Calculated properties

DFT (r2SCAN) run on interfacial Zn at coincident Rh(111)/TiN(001), A = 1.00 nm² per solute, coincidence lattice of 16:11 surface meshes, azimuthal rotation 4.3°, TiN strained by 2.4% and -0.8% (remark: not checked against measurements; an idealized interface, with no sites tried inside the TiN) finished: E_seg at the most favorable segregation site, relative to a substitutional site in bulk Rh (negative if bound) = -0.20 eV
DFT (r2SCAN) run on Ge-doped Σ3 (112)[1-10] symmetric tilt grain boundary of fcc Rh, Rh substitutional site, 0.5 Å off the boundary plane, 1 solute/0.71 nm² (remark: this method missed its lab check) finished: solute segregation energy, referenced to a substitutional site in bulk Rh (negative values favour segregation) = -0.32 eV
DFT (r2SCAN) run on silicon at the coincidence-lattice interface of rhodium (111) with the oxygen-terminated (0001) face of α-quartz SiO2, A = 0.81 nm² per solute, coincidence lattice of 13:4 surface meshes, azimuthal rotation 13.9°, SiO2 strained by -1.5% and -1.5% (remark: not checked against measurements; an idealized interface, with no sites tried inside the SiO2; may depend strongly on the coverage) finished: E_seg at the most favorable segregation site, relative to a substitutional site in bulk Rh (negative if bound) = -2.99 eV